Computed values

compound	system	functional	remark	result
substrate-free Hf0.5Zr0.5O2 film with a thickness of 4 cation layers, cut parallel to the (010) plane of the polar Pca21 crystal	polar axis c, Hf and Zr in alternate planes, in-plane lattice relaxed, with areas as cut, bare	one-shot HSE06 on r²SCAN+rVV10 orbitals and geometries	not checked against measurements; the k-mesh can miss a band edge	electron affinity (from the bulk band edge, mean of both faces) 2.83 eV
substrate-free HfO2 film with a thickness of 6 cation layers, cut parallel to the (010) plane of the polar Pca21 crystal	polar axis ∥ c, double-sided NH3 adsorption at 2 per 26 Å² per face	one-shot HSE06 on r²SCAN+rVV10 orbitals and geometries	not checked against measurements; the lowest empty level may be a vacuum state; sensitive to the arrangement of H; the k-mesh can miss a band edge	electron affinity (mean of both faces) 0.62 eV; theoretical band gap (counting any surface states) 4.9 eV